Computed values

LDA run on GaAlTeSSe in P1 (remark: doubtful: it includes the strain energy of another functional's geometry) finished: ΔE_mix vs. Cm GaAlS2Se and Cm GaAlTe2Se = 9.131 meV/atom
HISS run on Ga2Al2TeS3Se2 in P1 finished: ΔE_mix vs. Cm GaAlS2Se and Cm GaAlTe2Se = 15.05 meV/atom